{"formula": "Sc4AuCd3 (110) surface", "sg": "P4/mmm, no. 123", "xc": "r2SCAN", "work function [eV]": 3.9}
{"formula": "CoBe3 (110) surface", "sg": "I4/mmm, no. 139", "xc": "r2SCAN", "work function [eV]": 4.9}
{"formula": "Ni3PtSi4 (001) surface", "sg": "P21/m, no. 11", "case": "without spin polarization", "xc": "r2SCAN", "work function [eV]": 4.7}
{"formula": "Rb2NaAu7 (111) surface", "sg": "Cmmm, no. 65", "xc": "r2SCAN", "work function [eV]": 3.2}
{"formula": "YTaN2 (011) surface", "sg": "Pnma, no. 62", "xc": "r2SCAN", "work function [eV]": 2.4}
{"formula": "Fe5Al4Si (105) surface", "sg": "P4/mmm, no. 123", "xc": "r2SCAN", "work function [eV]": 4.7}
{"formula": "TlY4S3 (10-16) surface", "sg": "P63/mmc, no. 194", "xc": "r2SCAN", "work function [eV]": 3.1}
{"formula": "V6NiGa (210) surface", "sg": "Pm-3, no. 200", "xc": "r2SCAN", "work function [eV]": 4.2}
{"formula": "Zr2Co2Zn (201) surface", "sg": "P4/mbm, no. 127", "xc": "r2SCAN", "work function [eV]": 4.0}
{"formula": "MnGa4", "sg": "Im-3m", "case": "(110) surface", "xc": "r2SCAN", "work function [eV]": 3.9}
{"formula": "Ni2RhP (110) surface", "sg": "I-4, no. 82", "xc": "r2SCAN", "work function [eV]": 4.9}
{"formula": "orthorhombic dimanganese boride (130) surface", "xc": "r2SCAN", "work function [eV]": 4.8}